DFT results

Calculations on the reaction CH$_{3}$C(O)OOH(aq) + Si(OH)$_{3}$(Ge(SiH$_{3}$)$_{3}$)(aq) → CH$_{3}$COOH(aq) + Si(OH)$_{3}$(OGe(SiH$_{3}$)$_{3}$)(aq) (purely implicit solvation in pure water, undissociated molecules at 1 M) with ωB97M-V/C-PCM//B3LYP-D4 (remark: checked against only a few measurements) yield a reaction Gibbs energy Δ$_{r}$G at 25 °C of -440.1 kJ/mol.
Calculations on H$_{3}$PO$_{4}$ + Ge(OH)(OGeOH) → P(O)(OH)$_{2}$(OGeOH) + Ge(OH)$_{2}$ (in water) (purely implicit solvation in pure water, undissociated molecules at 1 M) with r2SCAN-D4/SMD//B3LYP-D4 (remark: checked against only a few measurements) yield a reaction Gibbs energy Δ$_{r}$G at 25 °C of -14.1 kJ/mol.